Simulation summary

Crystal & Space group & Theory & Result \\
\hline
monoclinic CoNiY2O6 & P21/c & r²SCAN+U & O 2p orbital occupancy per atom 5.0; band center ε_2p − E_VBM of occupied O states -2.87 eV \\
monoclinic ThNa2K2O4 & C2/m & DFT (r2SCAN) & O 2p orbital occupancy per atom 5.0; band center ε_2p − E_VBM of occupied O states -1.11 eV \\
orthorhombic Sn5Au6Ce3 & Pmmn & DFT (r2SCAN) & Ce 5d orbital occupancy per atom 2.2; centre of gravity of the occupied Ce 5d states with respect to the Fermi energy -2.64 eV; Ce 4f orbital occupancy per atom 1.2; centre of gravity of the occupied Ce 4f states with respect to the Fermi energy -0.53 eV; Au 5d orbital occupancy per atom 9.6; centre of gravity of the occupied Au 5d states with respect to the Fermi energy -4.99 eV \\
C16H15FN2O4 & P-1 & r²SCAN+rVV10 & C 2p orbital occupancy per atom 2.6; band center ε_2p − E_VBM of occupied C states -5.39 eV; H 1s orbital occupancy per atom 0.6; band center ε_1s − E_VBM of occupied H states -5.93 eV; O 2p orbital occupancy per atom 4.3; band center ε_2p − E_VBM of occupied O states -4.67 eV \\
monoclinic Ca6Te4O12Br4 & C2/m & DFT (r2SCAN) & O 2p orbital occupancy per atom 5.1; band center ε_2p − E_VBM of occupied O states -2.29 eV \\
trigonal CoBiNaF6 & P-31c & r²SCAN+U & Bi 6s orbital occupancy per atom 1.9; band center ε_6s − E_VBM of occupied Bi states -8.09 eV; Bi 6p orbital occupancy per atom 0.9; band center ε_6p − E_VBM of occupied Bi states -5.02 eV; Co 3d orbital occupancy per atom 7.1; band center ε_3d − E_VBM of occupied Co states -2.09 eV \\
orthorhombic Rh4FeMn3 & Pmmm & DFT (r2SCAN) & Mn 3d orbital occupancy per atom 5.5; centre of gravity of the occupied Mn 3d states with respect to the Fermi energy -2.74 eV; Fe 3d orbital occupancy per atom 6.4; centre of gravity of the occupied Fe 3d states with respect to the Fermi energy -3.93 eV; Rh 4d orbital occupancy per atom 8.5; centre of gravity of the occupied Rh 4d states with respect to the Fermi energy -2.69 eV \\
monoclinic C2H12ClNNa2O8P2 & P21/m & r²SCAN+rVV10 & N 2p orbital occupancy per atom 3.9; band center ε_2p − E_VBM of occupied N states -6.91 eV; H 1s orbital occupancy per atom 0.5; band center ε_1s − E_VBM of occupied H states -5.98 eV; Cl 3p orbital occupancy per atom 5.7; band center ε_3p − E_VBM of occupied Cl states -0.24 eV \\
orthorhombic TcFeNa2F8 & Cmmm & r²SCAN+U & Fe 3d orbital occupancy per atom 6.1; band center ε_3d − E_VBM of occupied Fe states -2.99 eV; Tc 4d orbital occupancy per atom 4.5; band center ε_4d − E_VBM of occupied Tc states -4.35 eV; F 2p orbital occupancy per atom 5.6; band center ε_2p − E_VBM of occupied F states -4.89 eV \\
monoclinic NaYbB4H16 & C2/c & DFT (r2SCAN) & H 1s orbital occupancy per atom 0.9; band center ε_1s − E_VBM of occupied H states -2.63 eV \\
orthorhombic Co8ZrYB2 & Cmmm & DFT (r2SCAN) & B 2p orbital occupancy per atom 2.8; centre of gravity of the occupied B 2p states with respect to the Fermi energy -4.32 eV \\
monoclinic ErTb2K3S6 & C2/m & r²SCAN+rVV10 & K 3p orbital occupancy per atom 6.0; band center ε_3p − E_VBM of occupied K states -12.74 eV; Tb 5d orbital occupancy per atom 1.8; Er 5d orbital occupancy per atom 1.8; S 3p orbital occupancy per atom 4.9; band center ε_3p − E_VBM of occupied S states -1.47 eV \\
hexagonal Mn2MgC & P63/mmc & DFT (r2SCAN) & Mn 3d orbital occupancy per atom 5.7; centre of gravity of the occupied Mn 3d states with respect to the Fermi energy -2.72 eV; C 2p orbital occupancy per atom 3.5; centre of gravity of the occupied C 2p states with respect to the Fermi energy -5.11 eV \\
orthorhombic Bi2Pd8Se & Immm & DFT (r2SCAN) & Se 4p orbital occupancy per atom 4.2; centre of gravity of the occupied Se 4p states with respect to the Fermi energy -5.65 eV \\
tetragonal RhCoNiO4 & P4122 & r²SCAN+U & Ni 3d orbital occupancy per atom 8.2; centre of gravity of the occupied Ni 3d states with respect to the Fermi energy -3.14 eV; Co 3d orbital occupancy per atom 7.1; centre of gravity of the occupied Co 3d states with respect to the Fermi energy -3.39 eV; Rh 4d orbital occupancy per atom 7.1; centre of gravity of the occupied Rh 4d states with respect to the Fermi energy -2.95 eV \\
rhombohedral PuNa3K3I8 & R-3m & r²SCAN+U & K 3p orbital occupancy per atom 6.0; band center ε_3p − E_VBM of occupied K states -15.91 eV; Pu 6d orbital occupancy per atom 1.4; Pu 5f orbital occupancy per atom 6.0; band center ε_5f − E_VBM of occupied Pu states -0.34 eV; I 5p orbital occupancy per atom 5.6 \\
rhombohedral AuAg6 & R-3m & DFT (r2SCAN) & Ag 4d orbital occupancy per atom 9.9; centre of gravity of the occupied Ag 4d states with respect to the Fermi energy -4.72 eV; Au 5d orbital occupancy per atom 9.8; centre of gravity of the occupied Au 5d states with respect to the Fermi energy -4.31 eV \\
tetragonal GaInCu2Pd2Hf2 & P-4m2 & DFT (r2SCAN) & In 5s orbital occupancy per atom 1.1; centre of gravity of the occupied In 5s states with respect to the Fermi energy -6.67 eV; In 5p orbital occupancy per atom 2.6; centre of gravity of the occupied In 5p states with respect to the Fermi energy -3.22 eV; Ga 4s orbital occupancy per atom 1.1; centre of gravity of the occupied Ga 4s states with respect to the Fermi energy -7.17 eV \\
SrFe2AsN & Cmcm & DFT (r2SCAN) & N 2p orbital occupancy per atom 4.5; centre of gravity of the occupied N 2p states with respect to the Fermi energy -3.67 eV \\
tetragonal Rh3NiTi8 & P4/mmm & DFT (r2SCAN) & Ti 3d orbital occupancy per atom 2.9; centre of gravity of the occupied Ti 3d states with respect to the Fermi energy -1.65 eV; Ni 3d orbital occupancy per atom 8.8; centre of gravity of the occupied Ni 3d states with respect to the Fermi energy -2.50 eV; Rh 4d orbital occupancy per atom 8.3; centre of gravity of the occupied Rh 4d states with respect to the Fermi energy -3.45 eV \\
tetragonal PtCaN & P42/mmc & DFT (r2SCAN) & Pt 5d orbital occupancy per atom 8.6; centre of gravity of the occupied Pt 5d states with respect to the Fermi energy -3.96 eV; N 2p orbital occupancy per atom 4.4; centre of gravity of the occupied N 2p states with respect to the Fermi energy -4.99 eV \\
tetragonal AgPd15Fe4 & P4/mmm & DFT (r2SCAN) & Fe 3d orbital occupancy per atom 6.3; centre of gravity of the occupied Fe 3d states with respect to the Fermi energy -4.07 eV; Pd 4d orbital occupancy per atom 9.3; centre of gravity of the occupied Pd 4d states with respect to the Fermi energy -2.84 eV; Ag 4d orbital occupancy per atom 9.8; centre of gravity of the occupied Ag 4d states with respect to the Fermi energy -4.36 eV \\
cubic ZnSrBaGe & F-43m & DFT (r2SCAN) & Ba 5p orbital occupancy per atom 6.0; centre of gravity of the occupied Ba 5p states with respect to the Fermi energy -13.83 eV; Zn 3d orbital occupancy per atom 10; centre of gravity of the occupied Zn 3d states with respect to the Fermi energy -7.60 eV; Ge 4s orbital occupancy per atom 1.8; centre of gravity of the occupied Ge 4s states with respect to the Fermi energy -7.55 eV \\
monoclinic Ti6C2ON3 & C2/m & DFT (r2SCAN) & Ti 3d orbital occupancy per atom 2.6; centre of gravity of the occupied Ti 3d states with respect to the Fermi energy -3.86 eV; C 2p orbital occupancy per atom 3.4; centre of gravity of the occupied C 2p states with respect to the Fermi energy -3.98 eV; O 2p orbital occupancy per atom 5.0; centre of gravity of the occupied O 2p states with respect to the Fermi energy -6.51 eV \\